{"formula": "N at the Σ11 (113)[1-10] symmetric tilt grain boundary in bcc Mo", "case": "A = 0.99 nm² per solute", "xc": "DFT-PBEsol", "remark": "the same calculation in r2SCAN missed its lab check", "minimum segregation energy over all sites, relative to an interstitial site in bulk Mo (negative if bound) [eV]": -2.49}